Relaxed structures from a DFT study of the C vacancy at the C core of the Frank partial of vacancy type in SiC (P63mc)

They can include metastable forms and reference structures, such as a clean host or a free molecule. Learned potentials proposed many of the starting structures, and made any amorphous part.

The defect in the dipole's cell (C359Si360, charge +1, net moment 1 μB), relaxed in r2SCAN:
719
Lattice="15.9459 -19.0004 0.0069 16.0182 19.0004 0.1043 0 0 12.3107" pbc="T T T"
Si 17.7 -13.538 0.034
C 17.715 -11.622 0.043
Si 15.94 -10.964 0.03
C 15.94 -9.071 0.037
C 14.208 -6.496 0.036
C 10.717 -3.719 0.034
Si 3.57 0.328 0.016
C 3.578 2.266 0.027
Si 21.261 -10.858 0.063
C 21.256 -8.977 0.063
Si 19.476 -8.42 0.056
Si 24.804 -8.031 0.067
C 19.488 -6.536 0.067
Si 15.992 -5.931 0.055
Si 21.243 -5.856 0.073
C 16.042 -4.061 0.076
C 21.259 -3.992 0.087
Si 17.804 -3.435 0.089
Si 12.559 -3.348 0.062
C 17.876 -1.563 0.119
C 12.69 -1.519 0.108
Si 10.981 -0.88 0.111
Si 16.138 -0.937 0.112
Si 21.359 -0.911 0.137
C 11.018 0.91 0.116
C 16.111 0.929 0.133
Si 14.374 1.546 0.12
C 8.961 2.885 0.078
Si 5.372 2.991 0.066
C 14.278 3.406 0.105
C 19.482 3.421 0.132
Si 10.723 3.752 0.091
Si 21.24 3.987 0.136
Si 16.021 4.055 0.114
C 5.362 4.93 0.058
C 10.681 5.607 0.085
Si 7.108 5.776 0.071
C 21.268 5.846 0.105
C 16.002 5.929 0.102
Si 12.454 6.377 0.091
Si 17.764 6.571 0.104
C 7.125 7.675 0.066
C 12.468 8.254 0.083
C 17.767 8.465 0.092
Si 10.662 8.689 0.076
Si 15.992 9.08 0.088
C 10.667 10.568 0.066
Si 9.205 1.046 0.157
Si 19.53 1.552 0.19
C 21.266 0.918 0.282
C 25.259 0.461 1.357
C 16.773 -16.742 1.536
C 13.228 -14.04 1.53
Si 15.024 -13.484 1.55
C 9.728 -11.111 1.529
C 7.946 -8.407 1.511
Si 11.523 -8.165 1.539
C 11.536 -6.284 1.542
C 6.177 -5.673 1.509
Si 7.978 -5.223 1.5
C 7.988 -3.265 1.483
C 2.673 -2.88 1.503
Si 4.525 -2.28 1.506
Si 24.23 -1.101 1.541
C 4.568 -0.327 1.53
Si 0.774 0.334 1.506
Si 27.183 0.529 1.504
C 18.608 -14.177 1.574
Si 20.386 -13.468 1.596
C 15.041 -11.568 1.564
C 20.395 -11.553 1.6
Si 18.602 -10.975 1.586
Si 13.285 -10.829 1.551
C 18.6 -9.081 1.591
C 13.272 -8.939 1.557
C 23.929 -8.736 1.606
Si 16.833 -8.451 1.581
Si 22.123 -8.291 1.604
C 16.853 -6.564 1.592
C 22.125 -6.426 1.61
Si 18.617 -5.93 1.606
Si 13.353 -5.845 1.571
Si 23.873 -5.702 1.604
C 18.654 -4.059 1.624
C 13.413 -3.994 1.593
C 23.85 -3.883 1.599
Si 15.195 -3.422 1.614
Si 20.403 -3.399 1.632
Si 9.815 -3.012 1.566
Si 25.503 -2.971 1.599
C 29.119 -2.931 1.587
C 15.283 -1.557 1.643
C 9.887 -1.154 1.641
Si 13.558 -0.923 1.639
C 30.887 -0.302 1.589
C 6.339 2.427 1.599
C 27.36 2.518 1.587
Si 2.647 2.902 1.555
Si 29.18 3.026 1.612
C 11.657 3.313 1.638
Si 8.036 3.357 1.627
Si 23.869 3.795 1.582
Si 13.396 3.986 1.643
C 8.028 5.248 1.615
C 23.926 5.639 1.597
C 13.362 5.837 1.633
C 18.632 5.93 1.646
Si 25.748 5.993 1.617
Si 9.776 6.111 1.623
Si 15.119 6.536 1.638
Si 20.408 6.504 1.641
C 9.798 7.99 1.616
Si 7.984 8.39 1.607
C 15.122 8.423 1.628
C 20.414 8.387 1.627
Si 23.991 8.706 1.617
Si 13.33 8.944 1.622
Si 18.655 9.078 1.628
C 13.324 10.844 1.61
C 18.649 10.98 1.618
Si 11.516 11.304 1.604
Si 22.21 11.407 1.62
Si 16.867 11.639 1.614
C 11.504 13.218 1.596
C 16.86 13.566 1.605
Si 13.227 14.092 1.594
Si 18.662 14.187 1.609
Si 14.98 16.759 1.59
C 20.492 -1.54 1.668
Si 18.733 -0.935 1.664
C 8.667 0.053 1.669
C 13.547 0.921 1.657
C 18.685 0.929 1.715
Si 11.804 1.496 1.66
Si 16.948 1.562 1.678
C 16.883 3.437 1.656
C 22.083 3.358 1.68
Si 18.631 4.055 1.666
Si 6.416 0.498 1.94
Si 22.16 1.513 1.861
Si 24.474 1.272 2.84
C 14.035 -16.69 3.047
Si 8.859 -7.889 3.045
C 8.857 -6.001 3.024
C 1.711 -0.313 3.036
Si 15.863 -16.09 3.071
C 15.907 -14.166 3.089
Si 17.702 -13.539 3.11
Si 12.376 -13.304 3.069
C 17.715 -11.623 3.121
C 12.384 -11.393 3.085
Si 15.94 -10.965 3.107
Si 21.261 -10.86 3.142
Si 10.638 -10.588 3.071
C 15.941 -9.072 3.114
C 21.256 -8.978 3.14
C 10.61 -8.701 3.073
Si 14.185 -8.373 3.101
Si 19.476 -8.421 3.134
Si 24.804 -8.031 3.145
C 14.209 -6.497 3.11
C 19.488 -6.536 3.144
C 24.807 -6.162 3.142
Si 15.992 -5.931 3.13
Si 10.679 -5.603 3.073
Si 26.529 -5.262 3.141
Si 5.333 -4.963 3.054
C 16.042 -4.061 3.15
C 10.731 -3.734 3.088
Si 12.566 -3.354 3.127
Si 22.997 -3.31 3.136
C 26.5 -3.334 3.136
C 5.38 -2.998 3.065
Si 28.165 -2.331 3.12
C 23.157 -1.415 3.11
C 28.06 -0.27 3.069
Si 3.543 0.324 3.058
Si 29.956 0.358 3.119
C 3.579 2.266 3.092
Si 5.371 3.012 3.133
C 24.689 3.089 3.102
Si 26.536 3.319 3.132
C 5.362 4.936 3.133
Si 23.068 6.319 3.146
C 7.125 7.674 3.146
C 10.668 10.568 3.144
Si 14.181 11.555 3.147
C 14.158 13.497 3.135
Si 15.941 14.193 3.14
C 15.918 16.123 3.131
Si 17.744 16.759 3.139
Si 21.243 -5.856 3.151
C 21.259 -3.992 3.164
Si 17.804 -3.435 3.165
Si 7.238 -2.626 3.189
C 17.876 -1.563 3.196
C 12.691 -1.524 3.162
Si 10.978 -0.893 3.167
Si 16.137 -0.937 3.186
Si 21.359 -0.911 3.214
C 11.007 0.897 3.2
C 16.111 0.928 3.211
Si 9.187 1.013 3.208
Si 14.373 1.545 3.196
C 8.965 2.873 3.176
C 14.278 3.405 3.184
C 19.482 3.421 3.21
Si 10.719 3.746 3.178
Si 21.239 3.986 3.213
Si 16.021 4.055 3.191
C 26.596 5.239 3.154
C 10.681 5.604 3.166
Si 7.111 5.776 3.152
C 21.268 5.846 3.182
C 16.001 5.928 3.18
Si 12.453 6.376 3.17
Si 17.764 6.571 3.182
C 23.073 8.191 3.154
C 12.468 8.253 3.162
C 17.767 8.464 3.169
Si 10.662 8.688 3.155
Si 21.32 8.946 3.163
Si 15.992 9.08 3.165
C 21.308 10.837 3.156
C 15.98 10.984 3.153
Si 19.545 11.585 3.158
C 19.544 13.511 3.152
Si 19.53 1.551 3.267
C 21.266 0.917 3.359
Si 6.168 0.398 4.325
C 25.258 0.461 4.434
C 16.775 -16.743 4.611
C 13.228 -14.041 4.607
Si 15.024 -13.486 4.626
C 15.042 -11.569 4.641
C 9.73 -11.114 4.607
Si 13.286 -10.831 4.628
C 13.275 -8.941 4.635
C 7.951 -8.414 4.59
Si 11.524 -8.172 4.615
C 11.54 -6.292 4.616
Si 13.356 -5.848 4.646
C 6.181 -5.709 4.589
Si 8.018 -5.367 4.582
C 8.088 -3.541 4.571
Si 9.876 -3.102 4.648
C 2.636 -2.894 4.58
Si 4.458 -2.293 4.587
Si 24.229 -1.101 4.619
C 4.426 -0.336 4.602
Si 0.784 0.333 4.583
Si 27.183 0.529 4.58
Si 2.648 2.899 4.63
C 18.608 -14.18 4.651
Si 20.388 -13.474 4.678
C 20.396 -11.557 4.678
Si 18.602 -10.977 4.664
C 18.601 -9.083 4.668
C 23.929 -8.737 4.684
Si 16.833 -8.451 4.658
Si 22.123 -8.291 4.682
C 16.852 -6.564 4.669
C 22.125 -6.426 4.688
Si 18.617 -5.93 4.683
Si 23.873 -5.702 4.681
C 18.654 -4.059 4.701
C 13.417 -3.998 4.666
C 23.85 -3.883 4.677
Si 15.197 -3.424 4.688
Si 20.402 -3.399 4.709
Si 25.503 -2.971 4.676
C 29.118 -2.931 4.664
C 15.282 -1.559 4.716
C 20.492 -1.54 4.745
C 10.024 -1.258 4.725
Si 13.555 -0.93 4.708
Si 18.733 -0.935 4.741
C 30.893 -0.302 4.665
C 13.544 0.914 4.733
Si 11.801 1.487 4.732
C 6.303 2.376 4.679
C 27.36 2.517 4.665
Si 29.18 3.025 4.689
Si 8.014 3.325 4.7
C 11.66 3.305 4.718
C 16.883 3.437 4.734
Si 23.869 3.794 4.659
Si 13.396 3.983 4.721
Si 18.631 4.054 4.744
C 8.019 5.23 4.696
C 23.926 5.638 4.675
C 13.362 5.835 4.711
C 18.632 5.93 4.724
Si 25.748 5.991 4.694
Si 9.77 6.103 4.701
Si 15.119 6.535 4.716
Si 20.408 6.503 4.719
C 9.796 7.985 4.694
Si 7.983 8.389 4.686
C 15.122 8.422 4.705
C 20.415 8.385 4.705
Si 23.992 8.7 4.696
Si 13.33 8.943 4.699
Si 18.655 9.076 4.706
C 13.324 10.843 4.688
C 18.647 10.977 4.697
Si 11.516 11.303 4.682
Si 22.202 11.386 4.699
Si 16.864 11.635 4.692
C 11.504 13.218 4.674
C 16.852 13.559 4.683
Si 13.226 14.091 4.671
Si 18.65 14.177 4.688
Si 14.98 16.758 4.667
C 7.45 -0.919 4.755
C 8.796 -0.247 4.753
C 18.685 0.928 4.793
Si 16.947 1.561 4.755
C 22.083 3.357 4.757
Si 22.16 1.513 4.939
Si 7.243 -2.59 5.949
Si 24.475 1.272 5.918
C 14.034 -16.691 6.123
Si 15.862 -16.091 6.148
Si 12.377 -13.306 6.147
Si 10.641 -10.593 6.149
Si 8.866 -7.912 6.137
C 8.875 -6.041 6.124
Si 5.334 -4.959 6.122
C 5.379 -2.994 6.104
C 1.709 -0.313 6.13
C 28.059 -0.271 6.145
C 15.906 -14.167 6.166
Si 17.7 -13.54 6.186
C 17.715 -11.624 6.198
C 12.386 -11.396 6.163
Si 15.94 -10.966 6.185
Si 21.261 -10.861 6.218
C 15.941 -9.072 6.192
C 21.256 -8.979 6.218
C 10.617 -8.71 6.154
Si 14.185 -8.375 6.179
Si 19.476 -8.421 6.211
Si 24.804 -8.031 6.223
C 14.209 -6.497 6.188
C 19.487 -6.536 6.222
C 24.807 -6.162 6.22
Si 15.992 -5.931 6.208
Si 21.242 -5.856 6.228
Si 10.692 -5.63 6.161
Si 26.529 -5.263 6.218
C 16.042 -4.061 6.228
C 21.258 -3.992 6.242
C 10.761 -3.77 6.182
Si 12.586 -3.369 6.212
Si 17.804 -3.436 6.243
Si 22.996 -3.31 6.214
C 26.499 -3.334 6.213
Si 28.164 -2.332 6.197
C 23.156 -1.415 6.188
Si 3.545 0.331 6.15
Si 29.954 0.357 6.194
C 3.569 2.262 6.175
C 8.951 2.83 6.245
Si 5.367 2.965 6.206
C 24.69 3.089 6.18
Si 26.537 3.318 6.21
C 5.361 4.914 6.212
C 26.597 5.238 6.233
C 10.675 5.596 6.242
Si 7.105 5.767 6.227
Si 23.068 6.318 6.224
Si 12.451 6.372 6.247
C 7.124 7.669 6.224
C 23.073 8.189 6.234
C 12.466 8.251 6.239
C 17.767 8.463 6.248
Si 10.661 8.687 6.232
Si 21.319 8.942 6.244
Si 15.991 9.079 6.243
C 10.667 10.567 6.221
C 21.306 10.831 6.24
C 15.979 10.983 6.232
Si 14.18 11.554 6.225
Si 19.545 11.584 6.236
C 14.156 13.496 6.214
C 19.544 13.509 6.227
Si 15.938 14.191 6.219
C 15.91 16.121 6.212
Si 17.732 16.759 6.222
C 17.876 -1.563 6.272
C 12.727 -1.539 6.254
Si 11.031 -0.916 6.25
Si 16.136 -0.939 6.262
Si 21.358 -0.911 6.292
C 11.005 0.878 6.272
C 16.11 0.926 6.288
Si 9.19 0.964 6.274
Si 14.373 1.542 6.272
Si 19.53 1.551 6.345
C 14.279 3.402 6.261
C 19.482 3.42 6.287
Si 10.715 3.736 6.25
Si 21.239 3.986 6.291
Si 16.021 4.053 6.269
C 21.267 5.845 6.26
C 16.001 5.927 6.257
Si 17.764 6.57 6.26
C 21.266 0.917 6.437
C 8.059 -3.421 7.549
C 25.259 0.461 7.512
Si 8.006 -5.3 7.624
C 16.768 -16.744 7.69
C 18.605 -14.179 7.728
C 13.229 -14.042 7.686
Si 15.025 -13.487 7.705
Si 20.383 -13.472 7.746
C 15.043 -11.57 7.72
C 9.73 -11.114 7.686
Si 18.601 -10.977 7.741
Si 13.287 -10.832 7.706
C 18.6 -9.082 7.746
C 13.277 -8.943 7.714
Si 16.832 -8.451 7.737
C 7.948 -8.42 7.674
Si 11.528 -8.176 7.699
C 16.851 -6.564 7.749
C 11.546 -6.298 7.705
Si 13.359 -5.852 7.73
C 6.184 -5.693 7.66
Si 9.872 -3.098 7.707
C 2.646 -2.889 7.652
C 29.115 -2.932 7.743
Si 4.48 -2.29 7.65
Si 24.229 -1.101 7.696
C 4.434 -0.33 7.711
C 30.882 -0.304 7.743
Si 0.762 0.332 7.658
Si 27.184 0.529 7.659
C 27.36 2.517 7.743
Si 2.639 2.901 7.707
Si 23.869 3.794 7.738
Si 13.225 14.09 7.749
Si 14.974 16.757 7.746
C 20.394 -11.556 7.752
C 23.929 -8.737 7.761
Si 22.123 -8.291 7.759
C 22.125 -6.426 7.765
Si 18.616 -5.93 7.762
Si 23.873 -5.702 7.759
C 18.652 -4.059 7.78
C 13.425 -4.002 7.754
C 23.85 -3.884 7.754
Si 15.202 -3.425 7.771
Si 20.402 -3.399 7.787
Si 25.504 -2.971 7.754
C 15.292 -1.56 7.801
C 20.491 -1.54 7.823
C 10.029 -1.258 7.801
Si 13.57 -0.931 7.795
Si 18.731 -0.936 7.819
C 8.81 -0.284 7.826
C 13.544 0.913 7.809
Si 11.802 1.487 7.803
Si 16.947 1.56 7.833
C 6.297 2.388 7.765
Si 29.181 3.024 7.767
Si 8.015 3.319 7.775
C 11.658 3.303 7.79
C 16.884 3.436 7.811
C 22.083 3.357 7.835
Si 13.397 3.982 7.796
Si 18.632 4.054 7.821
C 8.019 5.222 7.769
C 23.926 5.639 7.754
C 13.361 5.834 7.788
C 18.632 5.929 7.802
Si 25.748 5.991 7.773
Si 9.77 6.102 7.777
Si 15.119 6.534 7.793
Si 20.408 6.503 7.798
C 9.796 7.983 7.771
Si 7.982 8.389 7.76
C 15.121 8.421 7.783
C 20.415 8.384 7.786
Si 23.99 8.698 7.778
Si 13.329 8.942 7.776
Si 18.655 9.076 7.785
C 13.323 10.842 7.765
C 18.647 10.978 7.776
Si 11.516 11.303 7.759
Si 22.208 11.394 7.775
Si 16.865 11.636 7.77
C 11.503 13.217 7.751
C 16.854 13.56 7.76
Si 18.653 14.18 7.763
C 18.685 0.928 7.87
Si 22.16 1.513 8.016
C 7.505 -0.759 8.137
Si 6.109 0.477 8.158
Si 7.243 -2.578 9.005
Si 24.475 1.272 8.996
C 14.034 -16.691 9.203
Si 15.862 -16.091 9.229
C 15.907 -14.167 9.246
Si 12.377 -13.304 9.225
C 12.384 -11.393 9.241
Si 10.638 -10.587 9.228
C 10.61 -8.699 9.233
Si 8.859 -7.885 9.208
C 8.858 -5.995 9.187
Si 10.685 -5.614 9.239
Si 5.336 -4.949 9.195
C 5.386 -2.978 9.174
C 1.67 -0.316 9.206
C 28.059 -0.271 9.225
Si 3.471 0.322 9.238
Si 17.701 -13.54 9.266
C 17.715 -11.624 9.276
Si 15.94 -10.965 9.263
Si 21.26 -10.861 9.295
C 15.941 -9.072 9.271
C 21.256 -8.979 9.295
Si 14.185 -8.374 9.259
Si 19.476 -8.421 9.289
Si 24.804 -8.031 9.3
C 14.208 -6.497 9.272
C 19.487 -6.536 9.299
C 24.807 -6.162 9.297
Si 15.992 -5.931 9.289
Si 21.242 -5.856 9.306
Si 26.529 -5.263 9.297
C 16.042 -4.061 9.311
C 21.258 -3.992 9.32
C 10.747 -3.752 9.258
Si 12.579 -3.363 9.29
Si 17.803 -3.435 9.323
Si 22.996 -3.31 9.291
C 26.499 -3.334 9.292
Si 28.164 -2.332 9.276
C 12.723 -1.534 9.333
C 23.156 -1.415 9.265
Si 11.027 -0.909 9.337
Si 16.137 -0.938 9.346
Si 29.954 0.357 9.276
C 11.016 0.886 9.35
Si 14.375 1.543 9.349
C 3.558 2.266 9.254
C 8.954 2.849 9.322
Si 5.347 3.023 9.292
C 24.69 3.089 9.257
Si 26.537 3.319 9.288
C 14.279 3.403 9.337
Si 10.724 3.744 9.326
Si 16.022 4.054 9.346
C 5.353 4.941 9.287
C 26.596 5.239 9.311
C 10.677 5.6 9.318
Si 7.106 5.775 9.3
C 21.268 5.846 9.339
C 16.002 5.928 9.335
Si 23.068 6.319 9.304
Si 12.453 6.374 9.324
Si 17.764 6.57 9.337
C 7.124 7.673 9.298
C 23.073 8.191 9.316
C 12.467 8.252 9.317
C 17.767 8.464 9.325
Si 10.661 8.687 9.309
Si 21.32 8.947 9.322
Si 15.991 9.079 9.32
C 10.667 10.567 9.299
C 21.309 10.839 9.316
C 15.979 10.984 9.31
Si 14.18 11.554 9.303
Si 19.547 11.588 9.312
C 14.156 13.496 9.291
C 19.547 13.516 9.303
Si 15.938 14.19 9.296
C 15.909 16.119 9.288
Si 17.729 16.755 9.296
C 17.876 -1.563 9.354
Si 21.358 -0.911 9.369
C 16.111 0.927 9.366
Si 9.217 1.01 9.417
Si 19.53 1.551 9.423
C 19.482 3.421 9.365
Si 21.24 3.986 9.369
C 21.267 0.917 9.514
C 8.043 -3.375 10.628
Si 6.115 0.461 10.593
C 25.259 0.461 10.59
C 6.182 -5.679 10.737
Si 7.995 -5.265 10.703
C 2.645 -2.89 10.727
Si 4.472 -2.283 10.726
Si 27.183 0.529 10.737
C 16.771 -16.743 10.773
C 18.607 -14.178 10.81
C 13.228 -14.04 10.763
Si 15.024 -13.485 10.783
Si 20.384 -13.467 10.834
C 15.041 -11.568 10.797
C 20.395 -11.553 10.833
C 9.728 -11.11 10.764
Si 18.601 -10.975 10.819
Si 13.285 -10.829 10.784
C 18.6 -9.081 10.824
C 13.271 -8.939 10.792
C 23.929 -8.736 10.839
Si 16.833 -8.451 10.815
C 7.95 -8.399 10.75
Si 22.123 -8.291 10.836
Si 11.521 -8.165 10.778
C 16.853 -6.564 10.827
C 22.124 -6.426 10.843
C 11.533 -6.284 10.786
Si 18.617 -5.93 10.84
Si 13.352 -5.845 10.81
Si 23.873 -5.702 10.836
C 13.411 -3.994 10.836
C 23.85 -3.884 10.832
Si 9.856 -3.06 10.783
Si 25.503 -2.971 10.832
C 29.118 -2.931 10.821
Si 24.229 -1.101 10.774
C 4.396 -0.332 10.769
C 30.886 -0.303 10.829
Si 0.771 0.333 10.753
C 6.288 2.417 10.837
C 27.36 2.517 10.821
Si 2.643 2.901 10.796
Si 29.18 3.026 10.846
Si 23.87 3.794 10.815
C 8.017 5.238 10.842
C 23.927 5.639 10.832
C 9.796 7.987 10.848
Si 7.982 8.39 10.838
C 13.324 10.843 10.843
Si 11.516 11.304 10.837
Si 16.865 11.637 10.847
C 11.504 13.218 10.829
C 16.855 13.561 10.837
Si 13.226 14.091 10.827
Si 18.654 14.182 10.84
Si 14.979 16.758 10.826
C 18.654 -4.059 10.858
Si 15.195 -3.424 10.852
Si 20.403 -3.399 10.865
C 15.282 -1.558 10.882
C 20.492 -1.54 10.901
C 10.007 -1.219 10.875
Si 13.558 -0.927 10.88
Si 18.734 -0.935 10.898
C 8.794 -0.179 10.935
C 13.549 0.917 10.887
C 18.685 0.928 10.948
Si 11.812 1.495 10.891
Si 16.948 1.561 10.911
Si 8.009 3.343 10.855
C 11.662 3.31 10.865
C 16.883 3.437 10.889
C 22.083 3.357 10.913
Si 13.4 3.986 10.873
Si 18.632 4.054 10.899
C 13.363 5.837 10.865
C 18.632 5.93 10.88
Si 25.748 5.994 10.851
Si 9.771 6.107 10.854
Si 15.12 6.536 10.87
Si 20.408 6.505 10.875
C 15.122 8.423 10.861
C 20.414 8.388 10.863
Si 23.992 8.71 10.855
Si 13.33 8.944 10.854
Si 18.655 9.079 10.862
C 18.649 10.981 10.853
Si 22.208 11.407 10.852
Si 22.16 1.513 11.094
C 7.449 -0.684 11.275
Si 7.222 -2.505 12.096
Si 24.475 1.272 12.074
C 5.386 -2.971 12.25
C 14.033 -16.69 12.281
Si 15.861 -16.089 12.307
C 15.906 -14.165 12.323
Si 12.376 -13.302 12.302
C 12.382 -11.39 12.319
Si 10.635 -10.582 12.305
C 10.603 -8.69 12.31
Si 14.184 -8.373 12.335
Si 8.851 -7.863 12.291
C 8.84 -5.954 12.277
Si 10.672 -5.589 12.321
Si 5.337 -4.938 12.273
C 23.157 -1.415 12.343
C 1.719 -0.31 12.297
C 28.057 -0.271 12.302
C 24.69 3.089 12.335
C 24.807 -6.162 12.375
Si 26.529 -5.262 12.374
Si 22.997 -3.31 12.369
C 26.499 -3.334 12.369
Si 28.164 -2.331 12.354
Si 29.951 0.357 12.355
Si 26.537 3.319 12.365
C 26.596 5.24 12.388
Si 23.068 6.32 12.379
C 23.072 8.193 12.389
Si 21.32 8.951 12.398
C 21.31 10.844 12.393
C 15.98 10.985 12.388
Si 14.181 11.556 12.38
Si 19.548 11.592 12.39
C 14.159 13.498 12.369
C 19.55 13.52 12.381
Si 15.943 14.194 12.374
C 15.921 16.124 12.368
Si 17.75 16.763 12.38
